Hf3In2Se6 (C2/m) / r2SCAN+rVV10 / interband ε2 (3 eV): 9.1 / interband ε2 (5 eV): 12
Al8Fe4Ti (I4/mmm) / r²SCAN / interband ε2 (3 eV): 14 / interband ε2 (5 eV): 15